{"formula": "GdLu3O6", "sg": "R3", "xc": "PBE", "total magnetic moment per atom [Bohr magnetons per atom]": 0.7}
{"formula": "Na4CrO2F3", "sg": "P2_1/m, No. 11", "xc": "r²SCAN+rVV10", "total magnetic moment per atom [Bohr magnetons per atom]": 0.0}